DFT results

cyclo[C(CH2CH3)CH2CH2CH2CH](a) → cyclo[C(CH2CH3)CH2CH2CHCH](a) + H(a) step on a NiAl(100) slab with Al termination; r2SCAN+rVV10//rev-vdW-DF2 (remark: the same calculation in rev-vdW-DF2 missed its lab check); activation barrier from the adsorbed reactant 0.88 eV; energy of the transition state relative to the gas-phase reactant -0.91 eV
reaction MoCp(CO)2(NO)* → Mo(CO)2(NO)* + (Cp)* on Mo(111); rev-vdW-DF2 (remark: this method missed its lab check; an adsorbate's ring lies on the surface, and has nearly left its metal; it probably has a faster way to split); activation barrier from the adsorbed reactant 0.75 eV
reaction Ru(Me-amd)2(CO)2* → Ru(Me-amd)(CO)2* + Me-amd* on Ru(10-15) precovered with 23.6 B per nm², 1.69 nm² cell, Me-amd: N,N'-dimethylacetamidinate; optB88-vdW//rev-vdW-DF2 (remark: the same calculation in rev-vdW-DF2 missed its lab check on clean surfaces' barriers; the search may have missed a lower arrangement of the layer; the barrier may be too low, as DFT didn't follow the whole path); activation barrier from the adsorbed reactant 1.40 eV; reverse activation barrier from the separately adsorbed products 5.49 eV; energy of the transition state relative to the gas-phase reactant -2.32 eV
reaction Rh(acac)(cod)* → Rh(cyclo[CCH2CH2CHCHCH2CH2CH])(acac)* + H* on Rh(211) precovered with 7.9 NH per nm², 1.78 nm² cell, acac: acetylacetonate, cod: 1,5-cyclooctadiene; rev-vdW-DF2 (remark: this method missed its lab check on clean surfaces' barriers; the surface itself rearranges; the layer rearranges into a higher form than its reference, and a lower one may exist); activation barrier from the adsorbed reactant 1.30 eV
Al(CH2CHCH2)(N(CH3)2)* decomposition to Al(CH2CHCH2)* and N(CH3)2* on the aluminum-terminated (10-11) surface of Ni2Al3; RPBE//rev-vdW-DF2; activation barrier from the adsorbed reactant 0.77 eV
loss of a C atom from CH3C* to the Ir(100) surface, leaving CH3* + C*; optB88-vdW//rev-vdW-DF2 (remark: the same calculation in rev-vdW-DF2 missed its lab check); activation barrier from the adsorbed reactant 1.47 eV
TiCl4(ads) → TiCl3(ads) + Cl(ads) on C54 TiSi2(111) (Si termination, CH3 precoverage 8.8 nm⁻²), simulation cell of 1.36 nm² in the surface plane; RPBE//rev-vdW-DF2 (remark: the surface itself rearranges; an adsorbed state may be short-lived; may include a further rebuilding of the surface); activation barrier from the adsorbed reactant 2.52 eV
C2H4* → CH2CH* + H* on θ-CuAl2(101) (Al/Cu-terminated); optB88-vdW//rev-vdW-DF2 (remark: the same calculation in rev-vdW-DF2 missed its lab check); activation barrier from the adsorbed reactant 1.27 eV; energy of the transition state relative to the gas-phase reactant 0.71 eV